r2SCAN predicts that Zn3Ga (I4/mmm, tetragonal) has an average volume per atom of 15 Å³/atom.